Computed values

When HfSiO4 (amorphous) is measured, the band gap is 6.0 eV. At the mBJ level, HfSiO₄ (I4₁/amd) shows a calculated band gap of 7.07 eV.

At the DFT-PBEsol level, SnPb₄Se₂Te₃ (R3m) shows a calculated band gap of 0.23 eV.